First-principles data

According to DFT (LDA), F substituting for O (site 3 of 4) in Mg7ZnO8 (space group Cmmm) (1 in 16) has a lattice constant a of 5.973 Å, a lattice constant b of 11.94 Å, a lattice constant c of 4.195 Å, a mean distance from the doped site to its 6 nearest neighbours of 2.204 Å and a change in volume per atom of 3.123 %.